Within r2SCAN-D4//PBE0-D3(BJ), the gas-phase reaction SbH2(NiPr2) → SbH3 + iPrN=CMe2 (remark: not checked against measurements) is found to have a ΔH‡_298K for a single step of 235.0 kJ/mol.
the gas-phase reaction Ti(OMe)3(OiPr) → Ti(OH)(OMe)3 + propene was studied in r2SCAN-D4//PBE0-D3(BJ) (remark: not checked against measurements), where its ΔH‡_298K for a single step equals 229.1 kJ/mol.
Within r2SCAN-D4//PBE0-D3(BJ), the gas-phase reaction Ga(nPr)3 → GaH(nPr)2 + propene (remark: the same calculation in ωB97M-V missed its lab check) is found to have a ΔH‡_298K for a single step of 116.7 kJ/mol.
the gas-phase reaction Fe(hfac)3 + H2O → Fe(OH)(hfac)2 + Hhfac (hfac: hexafluoroacetylacetonato) was studied in ωB97M-V//PBE0-D3(BJ) (remark: not checked against measurements; the saddle lies below the separated products; a ground state's spin is unsure; the barrier from the reactants' complex may be much higher), where its enthalpy of activation, ΔH‡, at T = 298 K for a single step, with separated reactants as the zero of enthalpy equals 68.4 kJ/mol, its one-step Gibbs free energy barrier at 298 K and 1 bar relative to the separated reactants equals 112 kJ/mol, its one-step Gibbs free energy barrier at 500 K and 1 bar relative to the separated reactants equals 142 kJ/mol and its one-step Gibbs free energy barrier at 700 K and 1 bar relative to the separated reactants equals 173 kJ/mol.